DFT results

crystal  space group  system  theory  remark  result
rhombohedral K2ClBr  R-3m  (0001) plane strained biaxially by +1%  AM05  -  volume 35 Å³/atom
SnS2  -  two-dimensional structure  DFT (PBE)  -  orientationally averaged effective hole mass (harmonic average) 0.457 m₀
monoclinic ZrHf3N4  C2/m  ε = +3% along [010], all other strain components zero  DFT (r2SCAN)  -  average nearest-neighbor distance 2.255 angstrom; shortest bond length from N to its first coordination sphere 2.238 angstrom; longest N–X distance (X = first-shell neighbor) 2.346 angstrom
trigonal YGdO3  P3m1  constrained to the LaYO3 lattice  hybrid DFT (HSE06)  -  net magnetization 1.4 μ_B/atom
TaWN2  Pmm2  -  PET-OMat-S (machine-learned potential)  without LO-TO splitting  highest-frequency Γ mode without LO–TO splitting 591 1/cm
trigonal CdPb2Cl6  P3m1  -  rev-vdW-DF2  doubtful  orientationally averaged effective hole mass (harmonic average) 1.451 m₀
tetragonal SnTiBa2O6  P4/mmm  constrained to the Sr2TiSnO6 lattice  DFT (r2SCAN)  -  computed minimum direct energy gap 2.501 eV
orthorhombic TiZrPb2O6  Pmm2  Pm starting geometry  DFT (PBEsol)  -  volume 14 Å³/atom